| Crystal | System | Theory | Remark | Result |
|---|---|---|---|---|
| V_O + N near the interface of a-HfO2 on a-In2O3 | 5.4 Å into the amorphous HfO2 from interface 1 | r2SCAN | one site in one model; one charge is only metastable; includes a wider rearrangement of the stack; the same calculation in HSE06 missed its lab check | (+1/0) charge transition level above the a-In2O3 VBM 1.55 eV |
| single F-for-O substitution in an amorphous oxide with cation composition In:Ga:Zn = 5:1:6 | at an O site originally bonded to Zn at 1.90 Å, Zn at 1.93 Å, In at 2.09 Å | r2SCAN | a learned potential made the glass; not checked against measurements; one site in one model; includes a lasting rearrangement of the glass | energy of the oxygen vacancy filling reaction with half a molecule of F2 (defect charge 0 unfilled and +1 filled, Fermi level at the conduction band minimum, negative if favoured) -4.97 eV; energy of the oxygen vacancy filling reaction with half a molecule of F2 (defect charge +2 unfilled and +1 filled, Fermi level at the conduction band minimum, negative if favoured) -4.29 eV |